DFT results

Sc3TiO6 in P21/m, monoclinic by r²SCAN (remark: with most of the surface rearranged) => elongation of the Wulff shape 1.27, equilibrium crystal shape (ECS) flatness 1.123, Wulff area fraction of the main facet family 33 %, area-weighted mean surface energy from the Wulff construction 1.10 J/m2, ΔEf (5 nm particle) -3.467 eV atom⁻¹
Sc3InS6 in C2/c, monoclinic by G0W0 with spin-orbit coupling => calculated band gap Eg 2.6 eV